1. low quartz (SiO$_{2}$), hydrogen interstitial defect paired with a vacancy on the oxygen sublattice, charge 0, spin 1/2, about C1 symmetry, nucleus: O with 2 Si at 1.61 Å, 2.94 Å from the atom with the most spin: PBEsol on HSE06 geometries (remark: this charge is never the stable one) isotropic hyperfine parameter a for ¹⁷O -60.6 MHz, anisotropic part b of the ¹⁷O hyperfine interaction (A∥ = a$_{iso}$ + 2b) -7.08 MHz, ¹⁷O quadrupole coupling constant -5.26 MHz, spin-up minus spin-down electron count in the atom's Voronoi cell 0.083 electrons
2. gaseous TiOBr, name: bromooxotitanium: ωB97M-V//ωB97X-D3(BJ) contribution of titanium 3d atomic orbitals to the molecular orbital that loses an electron on vertical ionization 88 %, contribution of bromine 4p atomic orbitals to the molecular orbital that loses an electron on vertical ionization 4 %, fraction of the orbital vacated by vertical ionization not spanned by the occupied free-atom shells 6 %, root-mean-square radius of the orbital emptied on vertical ionisation 1.1 Å
3. gadolinium-doped HfO$_{2}$, monoclinic P21/c polymorph, 12.5% cation-site substitution, 3.12% of O sites vacant as compensation, stress-free, Hf$_{28}$Gd$_{4}$O$_{62}$ SQS supercell, one configuration: r2SCAN+rVV10 (remark: not checked against measurements; 4f levels left out) calculated energy gap (counting any defect levels) 4.21 eV
4. gaseous Sc(SH), name: (sulfanyl)scandium: r2SCAN-D4//ωB97X-D3(BJ) (remark: a ground state's spin is unsure) E(triplet) − E(singlet) -0.02 eV
5. bare Cu(111), reaction RuCp2 → C10H9Ru* + H* (by C-H scission; RuCp2 = bis(cyclopentadienyl)ruthenium) at a full inhibitor layer of butanethiol (bound by BuSH → C4H9S* + ½ H2; 6.1 per nm²), less one molecule per cell,, 1.48 nm² cell: r2SCAN+rVV10 (remark: not checked against measurements) E$_{TS}$ relative to the separated reactants 1.76 eV, activation energy from the adsorbed state 2.26 eV, TS energy on the inhibited surface relative to that on the uninhibited surface, each at its best site 1.53 eV, reaction energy with the products still adsorbed, referenced to the separated reactants 1.19 eV
6. amorphous form of InGaZnO$_{4}$, O atom (bonded to 1 Ga and 2 Zn; 3.84 Å from the defect) at an O vacancy holding two H (charge +2; as one H on metal and a hydroxyl; the missing O was bonded to 2 In and 1 Zn; nearest metals In at 2.0 Å, In at 2.3 Å, Zn at 2.7 Å, Ga at 3.4 Å and Ga at 3.6 Å): r²SCAN (remark: such values missed their lab check; a learned potential made the glass; the structure isn't a minimum in HSE06) electric quadrupole coupling constant C_Q of the O-17 nucleus 4.63 MHz, EFG tensor asymmetry 0.14
7. gas-phase dissociative ionization e⁻ + Si(allyl)H3 → Si(allyl)H2 + H⁺ + 2 e⁻: ωB97M-V//ωB97X-D3(BJ) (remark: not checked against measurements) thermochemical threshold E$_{th}$(0 K) 17.38 eV
8. clean AlN (10$\bar{1}$0), reaction Ga(CH3)3(g) → Ga(CH3)2* + CH3* (dissociative adsorption; Ga(CH3)2 goes to the N atom and CH3 to the Al atom) at two bonded surface atoms (bare Al and bare N), 1.23 nm² surface cell: r2SCAN+rVV10 interatomic distance of the newly created Ga-N bond in the reaction product 1.92 Å, interatomic distance of the newly created C-Al bond in the reaction product 2.00 Å
9. 4H-SiC, hydrogen interstitial defect paired with a carbon self-interstitial, 4H polytype, charge -1, on the C site with 4 Si at 1.88 to 1.90 Å, atom: Si with 5 C at 1.84 to 1.94 Å, 1.8 Å from the defect: r2SCAN ΔSCF (remark: such values missed their lab check; the frozen core may make Si's shifts 10 to 20% too large) ΔE$_{B}$(Si 2p) relative to the same site in the perfect lattice -0.67 eV, Si 2p XPS chemical shift vs. the mean of all silicon sites in the defect-free crystal -0.69 eV, initial-state Si 2p binding-energy shift with respect to the corresponding site in the pristine crystal -0.57 eV, ΔE$_{B}$(Si 2p) due to final-state effects (vs. the same site in the pristine host) -0.10 eV
10. reaction cyclo[C(C(C)(CH3))CCC(C)CHCH]* → CH3C(C)C(CC)CHCHCC* on Ru(0001): r2SCAN+rVV10//rev-vdW-DF2 (remark: the same calculation in rev-vdW-DF2 missed its lab check) activation barrier relative to the adsorbed reactant 0.86 eV
11. cubic Nb (Im$\bar{3}$m, #229), interstitial oxygen ($\mathrm{O_{i}}$) diffusion: PBEsol + harmonic transition-state theory on rescaled r2SCAN geometries and vibrations (remark: the same calculation in r2SCAN missed its lab check on diffusivities) base-10 logarithm of the diffusivity D (m²/s) at 100 °C -21.8, base-10 logarithm of the diffusivity D (m²/s) at 400 °C -15.1, base-10 logarithm of the diffusivity D (m²/s) at 800 °C -12.0, effective activation energy of diffusivity, −k$_{B}$ d(ln D)/d(1/T), at 400 °C 1.11 eV, log10 of the diffusion pre-exponential factor D$_{0}$ (m²/s) at 400 °C -6.8
12. amorphous Si3N4 with 4.3 NH2 and 4.3 NH per nm², reaction HfI4 → HfI3* + I*, 1.16 nm² cell: HSE06-D3(BJ)//r2SCAN+rVV10 (remark: not checked against measurements; its edge-sharing tetrahedra may be unusually reactive; one patch of a glass that a learned potential made; the slab has a lower form) reaction energy with the products still adsorbed, referenced to the separated reactants -2.77 eV
13. clean molybdenum (110) surface, reaction Ru(chd)(CO)3 → Ru(chd)(CO)2* + CO* (Ru(chd)(CO)3 = tricarbonyl(1,3-cyclohexadiene)ruthenium), 1.12 nm² supercell: r2SCAN+rVV10 Bader charge of the reacting Mo atom at the transition state 0.23 e, Bader charge of the reacting Ru atom at the transition state 0.55 e, Bader charge of the reacting C atom at the transition state 0.25 e
14. reaction C$_{2}$F$_{5}$I(g) + e⁻ → CF$_{2}$ICF$_{2}$⁻(g, weakly bound fragment complex) + F(g), parent molecule: pentafluoroiodoethane: PBE0-D3(BJ)//ωB97X-D3(BJ) (remark: not checked against measurements) thermochemical threshold E$_{th}$(0 K) 2.08 eV
15. aminated monoclinic HfO2(001), with 3.8 bridging NH2 and 3.8 bridging OH per nm², surface N atom (bonded to 2 H and 2 Hf; level with the surface's top heavy atom; one of 4 alike): r2SCAN on r2SCAN+rVV10 geometries (remark: the surface is metastable, as it has a lower form) net Bader charge of the nitrogen atom in the ground state -1.39 e, final-state partial charge on N from Bader analysis, including the charge of the core hole -1.31 e
16. amorphous InGaZnO_x (In/Ga/Zn molar ratio 3/1/1), H atom (neighbours In at 1.85 Å (which has 4 O), In at 1.87 Å (4 O); nearest O at 2.94 and 2.96 Å) at an O vacancy holding two H (charge 0; as two H on metals; the missing O was bonded to 3 In; nearest metals In at 2.0 Å, In at 2.2 Å, In at 2.5 Å, Zn at 2.6 Å and In at 3.6 Å): r²SCAN (remark: such values missed their lab check, which had only other elements; a learned potential made the glass) quadrupolar coupling C_Q(²H) 0.061 MHz, EFG tensor asymmetry 0.31